At the r²SCAN+rVV10 level, the (-201) surface of θ (C2/m) Al2O3 (with water at a chemical potential of -1.5 eV from a free molecule's energy at 0 K, lowest termination found) (remark: not checked against measurements) shows a surface energy of 1.63 J/m² and a water coverage of 0 H2O per nm².
According to r²SCAN+rVV10, the (111) surface of non-polar orthorhombic (Pbcn) Hf0.5Zr0.5O2 (with water at a chemical potential of -1.0 eV from a free molecule's energy at 0 K, lowest termination found) (remark: this method missed its lab check) has a surface energy of 1.01 J/m².
According to r²SCAN+rVV10, the (111) surface of non-polar orthorhombic (Pbcn) ZrO2 (bare, lowest termination found) (remark: not checked against measurements; the Pbcn crystal isn't quite a minimum) has a surface energy of 1.54 J/m².
At the r²SCAN+rVV10 level, the (110) surface of rock salt (Fm-3m) MgO (bare, lowest termination found) (remark: not checked against measurements) shows a surface energy of 2.70 J/m².